| formula | symmetry | functional | remark | heat of formation [eV atom⁻¹] |
|---|---|---|---|---|
| monoclinic Po3TeCl4 | Cm | r2SCAN+D3(BJ)-ATM | - | -0.54 |
| monoclinic Mn3Pd2PtNi6 | C2/m | HSE06 | doubtful: the cell isn't fully relaxed | -0.41 |